DFT results

Task: estimate the GGA-PBEsol result for ordered CuSe0.5Te0.5 (P-6m2) ([0001] axis strained uniaxially by +0.8%).
Answer: average lateral strain -0.290 %

Task: estimate the GGA-PBE result for Cu7In3 (C2) (-2% uniaxial strain along [010]) (remark: doubtful).
Answer: average lateral strain 0.688 %

Q: What does GGA-PBE give for In5Bi3 (I4/mcm) ([110] axis strained uniaxially by -0.75%)?
A: The average lateral strain is 0.318 %.

Task: estimate the r2SCAN meta-GGA result for Ba2ZrTiO6 (P4/mmm) (-1.6% uniaxial strain along [110]).
Answer: average lateral strain 0.390 %

Task: estimate the PBE+D3(BJ) result for Hg2PI (R3m) (+2.4% uniaxial strain along [11-20]).
Answer: average lateral strain -0.832 %

Task: estimate the GGA-PBE result for PdNiAs (P-62m) ([11-20] axis strained uniaxially by +2.4%).
Answer: average lateral strain -0.930 %

Task: estimate the GGA-PBE result for CoNi4Si10 (R-3m) (+1.5% uniaxial strain along [0001]).
Answer: average lateral strain -0.365 %

Q: What does GGA-PBE give for Mn3Ir2Al3 (P-6m2) ([0001] axis strained uniaxially by +1%)?
A: The average lateral strain is -0.095 %.

Task: estimate the GGA-PBEsol result for LaScNb2O8 (I-4) (+3% uniaxial strain along [001]).
Answer: average lateral strain -0.647 %

Q: What does GGA-PBE give for Nb3V3As2 (R32) (+1.6% uniaxial strain along [11-20])?
A: The average lateral strain is -0.471 %.

Q: What does GGA-PBEsol give for Ti4CrAlN2 (P-6m2) ([0001] axis strained uniaxially by +1%)?
A: The average lateral strain is -0.165 %.

Q: What does GGA-PBE give for Ta2Nb4C3 (P-3m1) (+0.75% uniaxial strain along [1-100])?
A: The average lateral strain is -0.199 %.

Task: estimate the GGA-PBE result for AlSc3O6 (R3) (+1.5% uniaxial strain along [0001]).
Answer: average lateral strain -0.330 %

Task: estimate the GGA-PBE result for HfTaAlC (P-3m1) ([0001] axis strained uniaxially by +2.4%).
Answer: average lateral strain -0.565 %

Q: What does GGA-PBE give for Nb2CN (R-3m) (+1.6% uniaxial strain along [0001])?
A: The average lateral strain is -0.402 %.

Task: estimate the GGA-PBEsol result for Cu2InAlO4 (C2/m) (-1% uniaxial strain along [100]) (remark: doubtful).
Answer: average lateral strain 0.326 %

Task: estimate the GGA-PBEsol result for ε-lutetium sesquisulfide ([11-20] axis strained uniaxially by -1%).
Answer: average lateral strain 0.370 %

Q: What does r²SCAN+D3(BJ) give for NbReS2Se2 (P-6m2) (+1% uniaxial strain along [1-100])?
A: The average lateral strain is -0.308 %.

Task: estimate the GGA-PBEsol result for TiVO4 (P-42_1m) ([110] axis strained uniaxially by -1%).
Answer: average lateral strain 0.182 %

Q: What does GGA-PBE give for zinc silicon nitride (P3m1) ([0001] axis strained uniaxially by +2%)?
A: The average lateral strain is -0.339 %.

Q: What does PBE+D3(BJ) give for Bi2Pd (I4/mmm) ([110] axis strained uniaxially by -3.6%)?
A: The average lateral strain is 1.501 %.

Q: What does GGA-PBE give for LiFeC2O6 (R32) (-1.5% uniaxial strain along [0001])?
A: The average lateral strain is 0.147 %.

Task: estimate the GGA-PBE result for MnFeNi6 (P4/mmm) ([001] axis strained uniaxially by -0.8%).
Answer: average lateral strain 0.292 %

Q: What does GGA-PBEsol give for ordered Ta1.5Nb1.5Ge (R32) ([0001] axis strained uniaxially by -0.75%)?
A: The average lateral strain is 0.278 %.